DFT results

When the rubidium nickel hydride Rb2NiH4 (I4/mmm, tetragonal) is calculated with PET-OMat-S (machine-learned potential) (remark: without LO-TO splitting), the top optical phonon is 1774 cm-1.
We ran optPBE-vdW on a (100) slab of barium manganese carbide BaMn2C2 (I4/mmm, tetragonal) (film 8.9 angstroms in thickness) and found that its net moment is 0.39 μB/atom.